{"compound": "Au4Sn", "space_group": "I-42m, No. 121", "method": "vdW-DF3-opt1", "calculated band gap [eV]": 0.0}
{"compound": "NaNbS3", "space_group": "R-3, No. 148", "method": "HSE06", "volume per atom [Å³/atom]": 23}